Computed values

reaction Co(tmeda)Cl2* → Co(tmeda)Cl* + Cl* on Co/Si-terminated CoSi(100) precovered with 3.8 I per nm², 1.56 nm² cell, tmeda: tetramethylethylenediamine by RPBE//rev-vdW-DF2 (remark: the search may have missed a lower arrangement of the layer; the clean surface was searched harder than the layer; it binds differently on the clean surface) => transition-state destabilization relative to the clean surface, both energies referenced to the gas (positive = less stable) 1.56 eV
anatase-type TiO2–SnO2 superlattice with (100) stacking, 3 and 1 cation planes in turn, stress-free, space group Pmma, the ideal anatase cell's axes by PBEsol on r²SCAN+rVV10 geometries (remark: not checked against measurements) => average a-axis dynamical effective charge of oxygen -2.93 e, average Born effective charge of O along the b axis -2.83 e, mean Born effective charge Z*_cc of O -2.60 e
2H-WSe2, oxygen-vacancy pair (OSe–VW), 2H polytype, at the measured lattice, charge -1, Cs symmetry, atom: the defect's O, with 2 W as neighbours by r2SCAN (remark: the ground state's spin is unsure) => highest single-atom vibrational wavenumber with all other atoms frozen 587 cm^-1, single-atom vibrational frequency along the axis of intermediate stiffness with all other atoms frozen 456 cm^-1, single-atom vibrational frequency in the softest direction with all other atoms frozen 300 cm^-1
fluorinated wurtzite ZnO(10-10), with 11.9 F per nm², surface F atom (bonded to 3 Zn; 3.0 Å below the adsorbate-free surface's top heavy atom; one of 2 alike) beside reacted HCl (split into Cl (on Zn) and H (on O)), coverage 0.75 per nm² by r²SCAN+rVV10 (remark: the surface is metastable, as it has a lower form; other products may be lower) => min. F-Zn bond distance 2.01 Å, largest bond length d(F–Zn) 2.18 Å